Q: What does HSE06@PBE give for a wurtzite cadmium telluride(11-20) slab (film thickness 9.3 Å)?
A: The IP is 5.9 eV.
Experiment gives CdTe (F-43m) an ionisation energy of 5.78 eV.

Q: What does GGA-PBE give for a Mg2CdZnO4(11-20) slab (P3m1) (film thickness 8.2 Å)?
A: The IP is 5.6 eV.

Q: What does DFT-LDA give for the (11-20) surface of MgZnO2 (P3m1) (9.9 Å film)?
A: The IP is 6.1 eV.

Task: estimate the PBE+D3(BJ) result for a 2D sheet of Sb2SeSTe (P2/m) (2 ML).
Answer: IP 5.3 eV

Task: estimate the revPBE+D3 result for a Ga2PAs(100) slab (Pmn21) (film thickness 3.9 Å).
Answer: IP 5.2 eV

Q: What does DFT-LDA give for a 2D sheet of ZrSn3Se8 (P-3m1) (1 layer thick)?
A: The IP is 6.1 eV.

Task: estimate the GGA-PBE result for the (100) surface of BaTe3 (P-421m) (4.0 Å film).
Answer: IP 3.5 eV

Task: estimate the PBE0@PBE result for an InGaAl2N4(010) slab (Cm) (film thickness 8.1 Å).
Answer: IP 6.7 eV

Task: estimate the GGA-PBEsol result for a GeSiO4(001) slab (P21) (film thickness 14.1 Å).
Answer: IP 8.1 eV

Q: What does PBE+D3 give for the (001) surface of ferruccite (sodium tetrafluoroborate) (Cmcm) (film thickness 13.7 Å)?
A: The IP is 9.2 eV.

Q: What does HSE give for an AlBN2(11-20) slab (P3m1) (film thickness 4.3 Å)?
A: The IP is 5.7 eV.

Q: What does DFT-LDA give for the (11-20) surface of CuPt-ordered In2SbAs (R3m) (6.7 Å film)?
A: The IP is 4.9 eV.